DFT results

Crystal	Symmetry	Case	Method	Remark	Result	experiment
spinel nickel germanate	-	under 7.5 GPa	HSE06	-	lattice constant a 8.136 Å; density 6.264 g/cm³; mean distance to the nearest neighbour 1.839 Å; shortest distance from Ni to its first shell of neighbours 2.035 Å; longest distance from Ni to its first shell of neighbours 2.035 Å; change in volume -3.314 %	Ni2GeO4 (spinel, Fd-3m) at ambient pressure: a = 8.216 Å
C6H8I4Hg2N2	P-1	-	r2SCAN+D4	doubtful	hole mass (harmonic mean over directions) 1.376 m_e	-
PbAlSb	#164	-	MACE-MPA-0 (machine-learned potential)	doubtful: it relaxed to a cell whose proportions differ from the given one's by over 8%	elastic constant C44 5.59 GPa; Poisson's ratio (Hill average) 0.404; longitudinal speed of sound in a polycrystal 3.034 km/s; transverse speed of sound in a polycrystal 1.218 km/s; elastic Debye temperature 126.3 K	-
Ti2CoAl3	Cmmm	-	LDA	-	net moment 0.0 μB/atom	-
TaMoCo5Cu	P4/mmm	-	MACE-MPA-0 (machine-learned potential)	-	energy of formation 0.0 eV/atom	-
Pd4RuTa	#216	at the lattice parameters of TaRuNi4	PBEsol	-	bulk modulus 690 GPa	-
BiTiPbNaO6	#216	-	HSE06	-	calculated smallest direct gap 2.524 eV	-
Co4Ga3Al	R-3m	-	optB86b-vdW	-	calculated band gap 0.0 eV	-